First-principles data

GFN1-xTB (tight binding) gives Ga7As6P (space group I-4m2) an average volume per atom of 23.8 Å^3/atom.

BEEF-vdW predicts that Rb2CdF2I2 (space group I4/mmm) has an average volume per atom of 31.8 Å^3/atom.

DFT (r2SCAN) predicts that SiSn (space group Imm2) (-4.5% uniaxial strain along [001]) has an average volume per atom of 28.0 Å^3/atom.

DFT (LDA) predicts that LiAg2NbSe4 (space group P-42m) has an average volume per atom of 26.8 Å^3/atom.